AgMo6Se8 Chevrel phase by r2SCAN meta-GGA -> volume 21.0 Å³/atom
Ni2Ge (P63/mmc), (11-24) surface, no spin by r2SCAN meta-GGA -> surface energy 1.62 J/m2
CaPdZn (Pnma) by r2SCAN meta-GGA -> density 5.88 g/cm³, energy above competing phases -16 meV/atom, cohesive energy 3.20 eV/atom, states at Fermi level 0.35 per eV per atom
GdCoAl4 (Pmma), (001) surface by r2SCAN meta-GGA -> surface energy 1.40 J/m2
Ba3NiO4 (R-3c) by HSE06 hybrid DFT (remark: the magnetic order is undecided) -> largest atomic moment 1.49 μB, magnetisation 0.00 T, lead of parallel spins over the best other order 0.0 meV per magnetic atom
TiOs3 (P6_3/mmc), no spin by r2SCAN meta-GGA -> theoretical band gap 0.00 eV
DyCrO3 (Pnma) by r2SCAN+U -> shear modulus 107 GPa, Young's modulus 274 GPa
Sc2Au2Sn (P4/mbm) by r2SCAN meta-GGA -> bulk modulus 105 GPa
cubic ZrO2 (Fm-3m) by r2SCAN meta-GGA -> bulk modulus 257 GPa; vs experiment: ZrO2 (cubic, Fm-3m): bulk modulus = 239 GPa (film, nanostructure, nanocrystalline, 5-10 nm grains, stabilizer-free, derived from indentation, nanoindentation)
YIn3Se6 (R3) by AMSET (on r2SCAN's bands) -> mobility of electrons in the cell 337.7 cm²/(V s), mobility of holes in the cell 13.0 cm²/(V s)
Lu6Ni2Sn (Immm) by DFT (PBEsol) -> bulk modulus 71 GPa
Cd2MnTe3 (I-4m2) by HSEsol -> theoretical least direct gap 2.08 eV, theoretical band gap with spin-orbit coupling 1.88 eV, density 5.55 g/cm³, energy above competing phases 3 meV/atom
YAuS2 (R-3m) by HSE06 hybrid DFT -> Young's modulus 34.6 GPa, shear modulus 12 GPa, bulk modulus 60 GPa
Ti2CS (P63/mmc) by r2SCAN meta-GGA -> highest zone-centre line's slope with pressure 4.79 cm⁻¹ per GPa, highest zone-centre line's Grüneisen parameter 1.49, highest Raman-active line's slope with pressure 2.84 cm⁻¹ per GPa, least Grüneisen parameter of a zone-centre line above 50 cm⁻¹ 1.03, bulk modulus under hydrostatic pressure 188 GPa, highest vibration at Γ, without the longitudinal shift 606 cm⁻¹
Sr2ZnTeO6 (I4/m) by r2SCAN meta-GGA -> density 6.15 g/cm³, energy above competing phases 6 meV/atom, cohesive energy 4.66 eV/atom
fingerite (Cu11V6O26) by r2SCAN+U -> shear modulus 43 GPa, Young's modulus 110 GPa
NiCrTiS4 (Imma) by r2SCAN meta-GGA -> volume 17.1 Å³/atom
ZrTi5N6 (C2/m) by r2SCAN meta-GGA -> volume 9.9 Å³/atom
Ca4P2O (I4/mmm) by r2SCAN meta-GGA -> bulk modulus 67 GPa
Li2AgBi (F-43m) by r2SCAN+rVV10 -> bulk modulus 47 GPa
MoMnAs2 (Pmn2_1), (120) surface plane by r2SCAN meta-GGA -> surface energy 1.14 J/m2
C11b FeAl2, no spin by r2SCAN meta-GGA -> volume 12.4 Å³/atom
CaSbO2Cl (P2_1/m), (100) surface plane by r2SCAN+rVV10 -> ionization energy 6.73 eV
Li6O(AsO4)Br (F-43m), (111) surface plane by r2SCAN meta-GGA (remark: may be polar) -> surface energy 0.87 J/m2
RbCu2I3 (Cmcm) by r2SCAN+rVV10 -> volume 33.0 Å³/atom
LiFe2I6 (C2/c) by HSE06 hybrid DFT -> theoretical least direct gap 2.03 eV
Mn2FeAl3 (P4/mmm) by r2SCAN meta-GGA -> shear modulus 80 GPa, Young's modulus 196 GPa
W2As3 (C2/m) by r2SCAN meta-GGA -> formation energy -0.10 eV/atom
Zr2TiN2 (C2/m) by r2SCAN+DMFT at 600 K, paramagnetic -> mass enhancement by DMFT 1.05, electronic heat capacity coefficient γ by DMFT, per formula unit 4.2 mJ/(mol K²), instantaneous local moment by DMFT 1.454 μB, lasting local moment by DMFT 0.07 μB, paramagnet's gap by DMFT 0.0 eV
TiBe (Pm-3m), (110) surface by r2SCAN meta-GGA -> surface energy 2.67 J/m2
rock-salt SiTe, (111) surface plane by r2SCAN+rVV10 -> surface energy 0.46 J/m2
LiScO2 (I4_1/amd) by HSE06 hybrid DFT -> theoretical least direct gap 5.78 eV